At the PET-OMat-S+D3(BJ) (machine-learned potential) level, Zn5S4Te (space group I-4) shows a modulus of rigidity (Hill average) of 30.51 GPa, an aggregate Young's modulus Y (VRH) of 79.71 GPa, a stiffness matrix element C11 of 102.5 GPa, a stiffness matrix element C12 of 47.16 GPa, a stiffness matrix element C13 of 56.16 GPa and a stiffness matrix element C33 of 93.21 GPa.
According to MACE-MPA-0 (machine-learned potential), NiFeZrSi2 (space group I-4m2) has a modulus of rigidity (Hill average) of 88.00 GPa, an aggregate Young's modulus Y (VRH) of 224.3 GPa, a stiffness matrix element C11 of 258.7 GPa, a stiffness matrix element C12 of 90.61 GPa, a stiffness matrix element C13 of 135.9 GPa and a stiffness matrix element C33 of 257.7 GPa.
According to SevenNet-0 (machine-learned potential), InLiGe2O6 (space group R3) has a modulus of rigidity (Hill average) of 73.87 GPa, an aggregate Young's modulus Y (VRH) of 189.0 GPa, a stiffness matrix element C11 of 273.4 GPa, a stiffness matrix element C12 of 118.7 GPa, a stiffness matrix element C13 of 73.03 GPa and a stiffness matrix element C33 of 223.0 GPa.
According to MACE-MPA-0+D3(BJ) (machine-learned potential), ZnCd2MgTe4 (space group Cm) has a modulus of rigidity (Hill average) of 12.98 GPa, an aggregate Young's modulus Y (VRH) of 35.28 GPa, a highest zone-center phonon frequency of the computed cell of 255.8 cm^-1, an enthalpy of mixing ΔH_mix from the Cm end members Cd3ZnTe4 and Mg3ZnTe4 of 4.121 meV per atom, a VRH Poisson's ratio of 0.358 and a longitudinal sound velocity v_l (polycrystalline) of 3.368 km s⁻¹.
According to MACE-MPA-0 (machine-learned potential), NiRu2W (space group P4/mmm) has a modulus of rigidity (Hill average) of 145.2 GPa, an aggregate Young's modulus Y (VRH) of 377.8 GPa, a stiffness matrix element C11 of 502.2 GPa, a stiffness matrix element C12 of 213.9 GPa, a stiffness matrix element C13 of 255.2 GPa and a stiffness matrix element C33 of 406.6 GPa.
At the SevenNet-0 (machine-learned potential) level, Mg2Cd3Se3Te2 (space group R3m) shows a modulus of rigidity (Hill average) of 12.66 GPa, an aggregate Young's modulus Y (VRH) of 34.38 GPa, a stiffness matrix element C11 of 59.67 GPa, a stiffness matrix element C12 of 31.21 GPa, a stiffness matrix element C13 of 28.77 GPa and a stiffness matrix element C33 of 65.93 GPa.
At the Stillinger-Weber (force field) level, Zn3HgCd2Se6 (space group P3m1) shows a modulus of rigidity (Hill average) of 27.22 GPa, an aggregate Young's modulus Y (VRH) of 70.89 GPa, a stiffness matrix element C11 of 108.1 GPa, a stiffness matrix element C12 of 44.69 GPa, a stiffness matrix element C13 of 36.02 GPa and a stiffness matrix element C33 of 91.75 GPa.
At the DFT-PBEsol level, Ca2AsCl (space group P4/mmm) shows a modulus of rigidity (Hill average) of 30.08 GPa, an aggregate Young's modulus Y (VRH) of 73.71 GPa, a stiffness matrix element C11 of 75.26 GPa, a stiffness matrix element C12 of 33.99 GPa, a stiffness matrix element C13 of 11.80 GPa and a stiffness matrix element C33 of 142.3 GPa.
At the MACE-MPA-0 (machine-learned potential) level, Zn2Ba3Sb4 (space group C2/m) shows a modulus of rigidity (Hill average) of 16.17 GPa, an aggregate Young's modulus Y (VRH) of 40.12 GPa, a VRH Poisson's ratio of 0.241, a longitudinal sound velocity v_l (polycrystalline) of 2.922 km s⁻¹, a polycrystalline transverse sound velocity of 1.708 km s⁻¹ and an elastic-constant Debye temperature T_D of 173.6 K.
At the MACE-MPA-0 (machine-learned potential) level, GaCe3N (space group Pm-3m) shows a modulus of rigidity (Hill average) of 31.94 GPa, an aggregate Young's modulus Y (VRH) of 83.18 GPa, a stiffness matrix element C11 of 128.5 GPa, a stiffness matrix element C12 of 40.76 GPa, a stiffness matrix element C44 of 25.78 GPa and a VRH Poisson's ratio of 0.302.
According to PET-OMAD-S (machine-learned potential), Zn2CdSTeSe (space group C2) has a modulus of rigidity (Hill average) of 22.06 GPa, an aggregate Young's modulus Y (VRH) of 58.54 GPa, a VRH Poisson's ratio of 0.327, a longitudinal sound velocity v_l (polycrystalline) of 4.000 km s⁻¹, a polycrystalline transverse sound velocity of 2.028 km s⁻¹ and an elastic-constant Debye temperature T_D of 231.9 K.
At the PET-OMAD-S (machine-learned potential) level, GaPtYCa (space group Amm2) shows a modulus of rigidity (Hill average) of 21.86 GPa, an aggregate Young's modulus Y (VRH) of 58.97 GPa, a VRH Poisson's ratio of 0.349, a longitudinal sound velocity v_l (polycrystalline) of 3.621 km s⁻¹, a polycrystalline transverse sound velocity of 1.745 km s⁻¹ and an elastic-constant Debye temperature T_D of 206.1 K.